{"compound": "diamond-cubic germanium", "system": "complex of a substitutional gallium impurity and a substitutional bismuth impurity, at the measured lattice, charge 0, atom: Bi with 1 Ga at 2.68 Å and 3 Ge at 2.68 Å, part of the defect", "method": "PBEsol ΔSCF on r2SCAN geometries", "remark": "such values missed their lab check, which had only other elements; one k-point can split like atoms by about 0.3 eV; the frozen core may make Bi's shifts too large", "core-level Bi 4f binding-energy shift (relative to Bi on Ge's site at charge +1) [eV]": -0.40}